[DFT (r2SCAN)] InMnSc2C (P4/mmm): absorption cross section per unit volume of a small sphere in water from 400 to 700 nm = 14 μm²/μm³, absorption cross section per unit volume of a small sphere in water from 700 to 1350 nm = 5.8 μm²/μm³